{"formula": "amorphous InGaZnO4 (cooled at 3 K/ps)", "case": "O atom (bonded to 1 In, 1 Ga and 2 Zn at 1.94 to 2.18 Å), defect-free, quenched sample 4", "xc": "HSE06 on r2SCAN geometries", "remark": "such values missed their lab check; a learned potential made the glass", "¹⁷O QCC (C_Q) [MHz]": 3.38}